First-principles data

Within DFT (r2SCAN), an O atom (bonded to 2 In, 1 Ga and 1 Zn; 3.37 Å from the defect) at interstitial H (charge +1; as a hydroxyl; nearest metals In at 2.5 Å, In at 2.7 Å, Ga at 2.7 Å, Ga at 2.9 Å and In at 3.1 Å) in glassy InGaZnO4 (remark: not checked against measurements; a learned potential made the glass; without the cell's charged background, about 0.2 eV higher per unit of positive charge; with the core hole its sign may differ) is found to have an initial-state O 1s core-level binding energy shift relative to the O average in the defect-free film of 0.53 eV and a ΔEB(O 1s, initial state) with respect to the same site in the defect-free cell of 0.16 eV.

An O atom (bonded to 1 In, 1 Ga and 1 Zn; 3.89 Å from the defect) at interstitial H (charge +1; as a hydroxyl; nearest metals Zn at 2.3 Å, Zn at 2.5 Å, In at 2.7 Å, Ga at 2.9 Å and Ga at 3.0 Å) in a-In–Ga–Zn–O with cation ratio In:Ga:Zn = 2:2:1 was studied in DFT (r2SCAN) (remark: not checked against measurements; a learned potential made the glass; includes a lasting rearrangement of the glass; without the cell's charged background, about 0.2 eV higher per unit of positive charge; with the core hole its sign may differ), where its initial-state O 1s core-level binding energy shift relative to the O average in the defect-free film equals -0.31 eV and its ΔEB(O 1s, initial state) with respect to the same site in the defect-free cell equals 0.03 eV.

An O atom (bonded to 1 Ga and 2 Zn; 2.67 Å from the defect) at interstitial H (charge -1; as H on metal; nearest metals Ga at 1.6 Å, Zn at 2.0 Å, Zn at 2.1 Å, Zn at 3.2 Å and Zn at 3.3 Å) in a-In–Ga–Zn–O with cation ratio In:Ga:Zn = 1:3:6 was studied in DFT (r2SCAN) (remark: not checked against measurements; a learned potential made the glass; usually not the lowest form at this charge; without the cell's charged background, about 0.2 eV higher per unit of positive charge; with the core hole its sign may differ), where its initial-state O 1s core-level binding energy shift relative to the O average in the defect-free film equals -0.14 eV and its ΔEB(O 1s, initial state) with respect to the same site in the defect-free cell equals -0.14 eV.

Within DFT (r2SCAN), an O atom (bonded to 1 In and 2 Ga; 3.55 Å from the defect) at interstitial H (charge -1; as H on metal; nearest metals Ga at 1.7 Å, In at 2.3 Å, Ga at 2.5 Å, In at 2.8 Å and In at 3.1 Å) in indium gallium oxide (amorphous, 1 In per 5 Ga) (remark: not checked against measurements; a learned potential made the glass; usually not the lowest form at this charge; without the cell's charged background, about 0.2 eV higher per unit of positive charge; with the core hole its sign may differ) is found to have an initial-state O 1s core-level binding energy shift relative to the O average in the defect-free film of -0.38 eV and a ΔEB(O 1s, initial state) with respect to the same site in the defect-free cell of -0.31 eV.

An O atom (bonded to 3 Ga; 3.54 Å from the defect) at an O vacancy (charge 0; the missing O was bonded to 3 Ga; nearest metals Ga at 1.4 Å, Ga at 1.5 Å, Ga at 2.1 Å, Ga at 3.2 Å and Ga at 3.3 Å) in gallium zinc oxide (amorphous, 5 Ga per 1 Zn) was studied in DFT (r2SCAN) (remark: not checked against measurements; a learned potential made the glass; with the core hole its sign may differ), where its initial-state O 1s core-level binding energy shift relative to the O average in the defect-free film equals -0.40 eV and its ΔEB(O 1s, initial state) with respect to the same site in the defect-free cell equals -0.18 eV.

Within DFT (r2SCAN), an O atom (bonded to 1 In, 1 Ga and 1 Zn; to 2 In, 1 Ga and 1 Zn without the defect; 3.15 Å from the defect) at an O vacancy holding one H (charge -1; as H on metal; the missing O was bonded to 3 In and 1 Zn; nearest metals In at 1.7 Å, Zn at 2.1 Å, In at 2.5 Å, In at 2.6 Å and In at 3.4 Å) in a-In–Ga–Zn–O with cation ratio In:Ga:Zn = 5:1:3 (remark: not checked against measurements; a learned potential made the glass; it may ionize in a larger cell; metals trap two of the electrons, and in HSE06 such forms are almost never as stable as charge +1; without the cell's charged background, about 0.2 eV higher per unit of positive charge; with the core hole its sign may differ) is found to have an initial-state O 1s core-level binding energy shift relative to the O average in the defect-free film of -0.47 eV and a ΔEB(O 1s, initial state) with respect to the same site in the defect-free cell of -0.44 eV.

An O atom (bonded to 2 In and 1 Zn; to 1 In, 1 Ga and 1 Zn without the defect; 2.08 Å from the defect) at interstitial H (charge -1; as a hydroxyl; nearest metals Ga at 2.3 Å, In at 2.7 Å, In at 2.7 Å, Zn at 3.1 Å and In at 3.2 Å) in a-In–Ga–Zn–O with cation ratio In:Ga:Zn = 3:1:2 was studied in DFT (r2SCAN) (remark: not checked against measurements; a learned potential made the glass; metals trap two of the electrons, and in HSE06 such forms are almost never as stable as charge +1; includes a lasting rearrangement of the glass; without the cell's charged background, about 0.2 eV higher per unit of positive charge; with the core hole its sign may differ), where its initial-state O 1s core-level binding energy shift relative to the O average in the defect-free film equals -0.47 eV and its ΔEB(O 1s, initial state) with respect to the same site in the defect-free cell equals -0.39 eV.

An O atom (bonded to 2 In and 1 Ga; 2.42 Å from the defect) at interstitial H (charge -1; as a hydroxyl; nearest metals Ga at 2.5 Å, In at 2.6 Å, In at 2.9 Å, Ga at 3.0 Å and In at 3.1 Å) in amorphous In-Ga oxide (In:Ga = 3:1) was studied in DFT (r2SCAN) (remark: not checked against measurements; a learned potential made the glass; metals trap two of the electrons, and in HSE06 such forms are almost never as stable as charge +1; without the cell's charged background, about 0.2 eV higher per unit of positive charge; with the core hole its sign may differ), where its initial-state O 1s core-level binding energy shift relative to the O average in the defect-free film equals -0.19 eV and its ΔEB(O 1s, initial state) with respect to the same site in the defect-free cell equals -0.40 eV.

An O atom (bonded to 3 In and 1 Zn; 3.44 Å from the defect) at interstitial H (charge +1; as a hydroxyl; nearest metals Zn at 2.4 Å, Zn at 2.6 Å, Zn at 2.6 Å, In at 2.7 Å and Zn at 2.8 Å) in indium zinc oxide (amorphous, 1 In per 2 Zn) was studied in DFT (r2SCAN) (remark: not checked against measurements; a learned potential made the glass; without the cell's charged background, about 0.2 eV higher per unit of positive charge; with the core hole its sign may differ), where its initial-state O 1s core-level binding energy shift relative to the O average in the defect-free film equals 0.12 eV and its ΔEB(O 1s, initial state) with respect to the same site in the defect-free cell equals -0.06 eV.

Within DFT (r2SCAN), an O atom (bonded to 1 In and 2 Ga; 2.71 Å from the defect) at an O vacancy (charge 0; the missing O was bonded to 2 In and 2 Ga; nearest metals Ga at 1.5 Å, In at 1.9 Å, In at 2.3 Å, Ga at 2.5 Å and Ga at 3.4 Å) in indium gallium oxide (amorphous, 1 In per 2 Ga) (remark: not checked against measurements; a learned potential made the glass; with the core hole its sign may differ) is found to have an initial-state O 1s core-level binding energy shift relative to the O average in the defect-free film of -0.38 eV and a ΔEB(O 1s, initial state) with respect to the same site in the defect-free cell of 0.28 eV.

Within DFT (r2SCAN), an O atom (bonded to 1 In and 3 Zn; 3.33 Å from the defect) at interstitial H (charge +1; as a hydroxyl; nearest metals Zn at 2.4 Å, Zn at 2.4 Å, Zn at 2.5 Å, Zn at 2.9 Å and Zn at 2.9 Å) in indium zinc oxide (amorphous, 1 In per 3 Zn) (remark: not checked against measurements; a learned potential made the glass; without the cell's charged background, about 0.2 eV higher per unit of positive charge; with the core hole its sign may differ) is found to have an initial-state O 1s core-level binding energy shift relative to the O average in the defect-free film of 0.04 eV and a ΔEB(O 1s, initial state) with respect to the same site in the defect-free cell of 0.07 eV.

An O atom (bonded to 3 In and 1 Ga; 2.69 Å from the defect) at interstitial H (charge -1; as H on metal; nearest metals In at 1.8 Å, In at 2.2 Å, In at 2.5 Å, In at 3.0 Å and In at 3.2 Å) in amorphous In-Ga oxide (In:Ga = 2:1) was studied in DFT (r2SCAN) (remark: not checked against measurements; a learned potential made the glass; usually not the lowest form at this charge; includes a lasting rearrangement of the glass; without the cell's charged background, about 0.2 eV higher per unit of positive charge; with the core hole its sign may differ), where its initial-state O 1s core-level binding energy shift relative to the O average in the defect-free film equals 0.07 eV and its ΔEB(O 1s, initial state) with respect to the same site in the defect-free cell equals -0.01 eV.

Within DFT (r2SCAN), an O atom (bonded to 4 In; 3.70 Å from the defect) at interstitial H (charge +1; as a hydroxyl; nearest metals Zn at 2.4 Å, Zn at 2.6 Å, In at 2.6 Å, In at 2.8 Å and In at 3.0 Å) in amorphous In-Zn oxide (In:Zn = 1:1) (remark: not checked against measurements; a learned potential made the glass; without the cell's charged background, about 0.2 eV higher per unit of positive charge; with the core hole its sign may differ) is found to have an initial-state O 1s core-level binding energy shift relative to the O average in the defect-free film of 0.69 eV and a ΔEB(O 1s, initial state) with respect to the same site in the defect-free cell of 0.12 eV.

Within DFT (r2SCAN), an O atom (bonded to 2 In and 2 Zn; 2.91 Å from the defect) at an O vacancy holding two H (charge 0; as two H on metals; the missing O was bonded to 3 In; nearest metals In at 2.0 Å, In at 2.4 Å, In at 2.5 Å, In at 2.6 Å and In at 3.1 Å) in a-In–Ga–Zn–O with cation ratio In:Ga:Zn = 5:1:6 (remark: not checked against measurements; a learned potential made the glass; includes a lasting rearrangement of the glass; with the core hole its sign may differ) is found to have an initial-state O 1s core-level binding energy shift relative to the O average in the defect-free film of -0.18 eV and a ΔEB(O 1s, initial state) with respect to the same site in the defect-free cell of 0.03 eV.

An O atom (bonded to 3 In and 1 Zn; 2.50 Å from the defect) at interstitial H (charge -1; as H on metal; nearest metals In at 1.8 Å, Zn at 2.0 Å, In at 2.8 Å, In at 2.9 Å and Ga at 2.9 Å) in amorphous In-Ga-Zn oxide (In:Ga:Zn = 2:1:1) was studied in DFT (r2SCAN) (remark: not checked against measurements; a learned potential made the glass; usually not the lowest form at this charge; without the cell's charged background, about 0.2 eV higher per unit of positive charge; with the core hole its sign may differ), where its initial-state O 1s core-level binding energy shift relative to the O average in the defect-free film equals -0.42 eV and its ΔEB(O 1s, initial state) with respect to the same site in the defect-free cell equals -0.08 eV.

An O atom (neighbours Ga at 1.81 Å (which has 3 O), Ga at 1.89 Å (4 O), Ga at 1.97 Å (6 O); 2.83 Å from the defect) at an O vacancy (charge 0; the missing O was bonded to 3 Ga; nearest metals Ga at 1.3 Å, Ga at 1.8 Å, Ga at 1.9 Å, Ga at 3.2 Å and Ga at 3.4 Å) in glassy Ga2O3 was studied in DFT (r2SCAN) (remark: not checked against measurements; a learned potential made the glass; includes a lasting rearrangement of the glass; with the core hole its sign may differ), where its initial-state O 1s core-level binding energy shift relative to the O average in the defect-free film equals -0.41 eV and its ΔEB(O 1s, initial state) with respect to the same site in the defect-free cell equals -1.21 eV.

Within DFT (r2SCAN), an O atom (bonded to 4 In; 2.94 Å from the defect) (the lower in shift of 2 such) at interstitial H (charge +1; as a hydroxyl; nearest metals In at 2.5 Å, In at 2.6 Å, In at 2.8 Å, Ga at 3.1 Å and In at 3.1 Å) in amorphous In-Ga-Zn oxide (In:Ga:Zn = 4:1:1) (remark: not checked against measurements; a learned potential made the glass; without the cell's charged background, about 0.2 eV higher per unit of positive charge; with the core hole its sign may differ) is found to have an initial-state O 1s core-level binding energy shift relative to the O average in the defect-free film of -0.41 eV and a ΔEB(O 1s, initial state) with respect to the same site in the defect-free cell of 0.17 eV.

Within DFT (r2SCAN), an O atom (bonded to 3 In; 2.71 Å from the defect) at an O vacancy holding two H (charge 0; as two H on metals; the missing O was bonded to 4 In; nearest metals In at 1.8 Å, In at 2.4 Å, In at 2.5 Å, In at 3.1 Å and In at 3.7 Å) in glassy In2O3 (remark: not checked against measurements; a learned potential made the glass; with the core hole its sign may differ) is found to have an initial-state O 1s core-level binding energy shift relative to the O average in the defect-free film of 0.24 eV and a ΔEB(O 1s, initial state) with respect to the same site in the defect-free cell of 0.55 eV.

An O atom (bonded to 3 Ga; 1.70 Å from the defect) at interstitial H (charge -1; as a hydroxyl; nearest metals Ga at 2.4 Å, In at 2.4 Å, Ga at 2.6 Å, Ga at 2.7 Å and Ga at 3.3 Å) in amorphous In-Ga-Zn oxide (In:Ga:Zn = 1:4:1) was studied in DFT (r2SCAN) (remark: not checked against measurements; a learned potential made the glass; metals trap two of the electrons, and in HSE06 such forms are almost never as stable as charge +1; includes a lasting rearrangement of the glass; without the cell's charged background, about 0.2 eV higher per unit of positive charge; with the core hole its sign may differ), where its initial-state O 1s core-level binding energy shift relative to the O average in the defect-free film equals -0.18 eV and its ΔEB(O 1s, initial state) with respect to the same site in the defect-free cell equals 0.35 eV.

An O atom (neighbours Ga at 1.83 Å (which has 5 O), Zn at 1.83 Å (4 O), Ga at 1.85 Å (4 O); 2.98 Å from the defect) at an O vacancy holding one H (charge +1; as H on metal; the missing O was bonded to 3 Ga; nearest metals Ga at 1.9 Å, Ga at 2.4 Å, Ga at 2.6 Å, Ga at 3.0 Å and Zn at 3.3 Å) in amorphous Ga-Zn oxide (Ga:Zn = 2:1) was studied in DFT (r2SCAN) (remark: not checked against measurements; a learned potential made the glass; includes a lasting rearrangement of the glass; without the cell's charged background, about 0.2 eV higher per unit of positive charge; with the core hole its sign may differ), where its initial-state O 1s core-level binding energy shift relative to the O average in the defect-free film equals -0.81 eV and its ΔEB(O 1s, initial state) with respect to the same site in the defect-free cell equals -0.41 eV.

An O atom (bonded to 2 In and 2 Zn; 3.29 Å from the defect) at interstitial H (charge +1; as a hydroxyl; nearest metals Zn at 2.3 Å, In at 2.6 Å, In at 2.8 Å, Ga at 2.8 Å and Zn at 3.3 Å) in a-In–Ga–Zn–O with cation ratio In:Ga:Zn = 1:1:2 was studied in DFT (r2SCAN) (remark: not checked against measurements; a learned potential made the glass; without the cell's charged background, about 0.2 eV higher per unit of positive charge; with the core hole its sign may differ), where its initial-state O 1s core-level binding energy shift relative to the O average in the defect-free film equals -0.35 eV and its ΔEB(O 1s, initial state) with respect to the same site in the defect-free cell equals 0.31 eV.

An O atom (bonded to 3 Ga and 1 Zn; 2.57 Å from the defect) at an O vacancy (charge 0; the missing O was bonded to 2 Ga and 1 Zn; nearest metals Ga at 1.5 Å, Ga at 1.6 Å, Zn at 2.0 Å, Zn at 2.7 Å and Zn at 3.6 Å) in amorphous Ga-Zn oxide (Ga:Zn = 1:2) was studied in DFT (r2SCAN) (remark: not checked against measurements; a learned potential made the glass; with the core hole its sign may differ), where its initial-state O 1s core-level binding energy shift relative to the O average in the defect-free film equals 0.65 eV and its ΔEB(O 1s, initial state) with respect to the same site in the defect-free cell equals 0.01 eV.

An O atom (neighbours Ga at 1.82 Å (which has 3 O), Zn at 1.97 Å (4 O), In at 2.26 Å (6 O); 1.74 Å from the defect) at an O vacancy (charge 0; the missing O was bonded to 1 In, 1 Ga and 1 Zn; nearest metals Ga at 1.4 Å, Zn at 2.0 Å, In at 2.0 Å, In at 3.3 Å and Zn at 3.4 Å) in amorphous In-Ga-Zn oxide (In:Ga:Zn = 2:3:1) was studied in DFT (r2SCAN) (remark: not checked against measurements; a learned potential made the glass; with the core hole its sign may differ), where its initial-state O 1s core-level binding energy shift relative to the O average in the defect-free film equals -0.40 eV and its ΔEB(O 1s, initial state) with respect to the same site in the defect-free cell equals 0.71 eV.

Within DFT (r2SCAN), an O atom (bonded to 2 Ga and 1 Zn; 2.92 Å from the defect) at an O vacancy (charge 0; the missing O was bonded to 3 Ga; nearest metals Ga at 1.6 Å, Ga at 1.8 Å, Ga at 2.4 Å, Zn at 2.7 Å and Ga at 3.5 Å) in amorphous In-Ga-Zn oxide (In:Ga:Zn = 1:2:1) (remark: not checked against measurements; a learned potential made the glass; with the core hole its sign may differ) is found to have an initial-state O 1s core-level binding energy shift relative to the O average in the defect-free film of 0.01 eV and a ΔEB(O 1s, initial state) with respect to the same site in the defect-free cell of 0.23 eV.